At the PBEsol + spin-orbit coupling + Landauer transport level, the bcc W(110) / one sheet of graphene / bcc W(110) junction (listed from the bottom up, matched at 8:11:8 surface cells, strained by up to 2%, each crystal's close-packed rows turned from the last one's by 11° then 11°, taking the sheet's zigzag rows) (remark: the same calculation in r2SCAN missed its lab check on sharp joins of pure metals; an idealized interface; a layer is distorted or partly rebuilt) shows a RA of 3.00 fΩ m², an average probability of electron reflection of 69.5 % and an areal Landauer conductance of 0.2320 ×10¹⁵ S/m².
According to r2SCAN-D4//ωB97X-D3(BJ), the process NbF$_5$(AsH$_3$)(g) + e⁻ → NbF$_4$(AsH$_3$)(g) + F⁺(g) + 2e⁻ (remark: not checked against measurements) has a thermodynamic threshold energy at 0 K of 23.08 eV.
At the r²SCAN level, Bi-substituted 3C-SiC (F-43m) at a doping level of 1.8×10²¹ atoms/cm³ (3.7% of C lattice positions) (periodically repeated neutral dopants, lattice constants fixed at the undoped r2SCAN values, no SOC) (remark: not checked against measurements) shows a number of free electrons per dopant atom of 1.
According to rev-vdW-DF2, Cu(111) with subsurface interstitial N (2.0 N atoms/nm², lowest-energy site within 2.15 Å below the surface) has a lowest of the three vibrational frequencies of N (host atoms fixed) of 432 1/cm, a N vib. freq. (fixed host, 2nd highest of 3 modes) of 508 1/cm and a N vibrational frequency (highest of three modes, frozen lattice) of 513 1/cm.
At the HSE level, a manganese substitutional (MnSi) in silicon (lowest-energy configuration for each charge state) shows a CTL (0/-1) referenced to the valence band edge, cell volume changed hydrostatically by -1.5% of 0.631 eV, a CTL (0/-1) referenced to the valence band edge, cell volume changed hydrostatically by +1.5% of 0.625 eV, a (0/-1) transition level above the valence band maximum under -2% biaxial (001) in-plane strain, for the lowest-energy orientation of 0.650 eV and a (0/-1) transition level above the valence band maximum under +2% biaxial (001) in-plane strain, for the lowest-energy orientation of 0.393 eV.
At the scalar-relativistic r2SCAN level, a free pair of neutral chromium and rhodium atoms (lowest electronic state found, positive when Rh carries the partial positive charge) shows a dipole at 1.2 Å internuclear separation of -0.62 D, a dipole at 1.3 Å internuclear separation of -0.73 D, a dipole at 1.4 Å internuclear separation of -0.80 D, a dipole at 1.5 Å internuclear separation of -0.94 D, a dipole at 1.6 Å internuclear separation of -0.34 D and a dipole at 1.8 Å internuclear separation of -0.64 D.
According to RPBE on rescaled rev-vdW-DF2 geometries, Nb-doped Ir(111) (one substitutional Nb in the topmost layer) (remark: the same calculation in rev-vdW-DF2 missed its lab check on pure metals) has an E$_{sub}$ (Nb replacing Ir, solid Nb and Ir as references) of -1.78 eV and a segregation energy relative to the equivalent site 4.4 Å below the surface (negative if this site is favored) of 0.24 eV.
At the scalar-relativistic r2SCAN level, an isolated pair of neutral N and K atoms (lowest electronic state found, classical scattering by the repulsive part of the potential, K striking N at rest, by laboratory energy) (remark: not checked against measurements) shows a nuclear stopping cross section at 379 eV of 298 eV Å², a nuclear stopping cross section at 1137 eV of 519 eV Å², a nuclear stopping cross section at 3791 eV of 735 eV Å² and a nuclear stopping cross section at 11374 eV of 866 eV Å².
According to GGA-PBEsol, atomic sulfur adsorbed on the (111) surface of elemental silver [Fm-3m] (unreconstructed, with the A step (close-packed, with a square microfacet), on the vicinal (557) surface with terraces 14.1 Å wide, one S per 8.6 Å of step, with S at the step, in an hcp hollow, bonded to 1 Ag of the step's foot and 2 Ag of the terrace) (remark: not checked against measurements; on a coarse k-mesh; may be a saddle) has an energy above the most favorable binding site at the step of 0.48 eV.
At the one-shot HSE06 on r2SCAN+rVV10 orbitals and geometries level, a free-standing (-111) slab of monoclinic (P21/c) Hf$_{0.5}$Zr$_{0.5}$O$_2$ with 10 cation layers (alternating Hf and Zr planes, bare surfaces) (remark: not checked against measurements; the k-mesh can miss a band edge) shows an E$_{vac}$ − E$_{CBM}$(bulk) at the surface with the higher vacuum level of 2.53 eV and a depth of the bulk conduction band minimum below vacuum on the lower-vacuum-level side of 2.48 eV.
According to PBE0-D3(BJ)/SMD//B3LYP-D4, the Si–N bond-breaking reaction between HF and Si(NH$_2$)F$_2$-N(SiH$_3$)$_2$ (silicon nitride in the cluster approximation) under aqueous conditions (1 M etchant, 3 more waters treated explicitly, associative channel) (remark: this method missed its lab check; the change with temperature is unreliable; ωB97M-V's Si-N barriers are far below those from measured etch rates) has a log10 of the Eyring rate constant per bond (s⁻¹) at 80 °C and 1 M etchant of 5.4.
At the PBE0-D3(BJ) level, gaseous Ga(dmap)3 (dmap: 1-dimethylamino-2-propoxo) shows a molecular dipole moment of 0.97 D, a HOMO energy level of -6.11 eV, a calculated E$_{gap}$ (HOMO-LUMO) of 5.89 eV, a zero-point vibrational energy of 1363.0 kJ mol⁻¹, an entropy at 298 K and standard pressure of 730 J/(mol K) and a strongest infrared absorption peak, harmonic wavenumber of 3009 1/cm.